Computed values

r2SCAN+D3(BJ) predicts that TaHf3S2Te5Se (space group Pm, monoclinic) has a calculated band gap Eg of 0.0 eV.
HSE06 gives Mg2Zn2SSe3 (space group P3m1, trigonal) a density of 3.914 g/cm^3, an avg. NN distance rNN of 2.449 Å, an a-axis lattice constant of 4.070 Å, a length of lattice vector c of 13.26 Å and an average distance from the Zn site to its first coordination shell of 2.465 Å.
HSE06 predicts that Cd5SSeTe3 (space group R3m) (R3m order with 7% unlike pairs) (remark: doubtful: it includes the strain energy of another functional's geometry) has a total energy with respect to the R3m configuration with 14% unlike-atom pairs of 0.132 meV atom⁻¹.
r2SCAN+D3(BJ) predicts that Sn2NbS6 (space group R-3, rhombohedral) has a density of 4.284 g/cm^3, an avg. NN distance rNN of 2.506 Å, an a-axis lattice constant of 6.341 Å, a length of lattice vector c of 17.45 Å and a ⟨d⟩ from the Nb site to its 6 NNs of 2.483 Å.